Simulation summary

formula; case; method; remark; mean Sn nearest-neighbour bond length [Å]; shortest Sn nearest-neighbor distance [Å]; longest bond length around Sn [Å]; distance of Sn from the ideal lattice position [Å]; average nearest-neighbor distance of the replaced atom in the undoped crystal [Å]; mean stress-free linear lattice strain [%]
4H polytype of SiC (P6₃mc) with tin substituted for 6.25% of its silicon atoms (3.0×10²¹ dopants per cm³); periodic array of neutral dopants, site beside 4 C (hexagonal), at the undoped r2SCAN lattice, site symmetry 3m; DFT-r2SCAN; "not checked against measurements; another form is close in energy, and other methods may prefer it"; 2.058; 2.050; 2.082; 0.02; 1.888; 1.040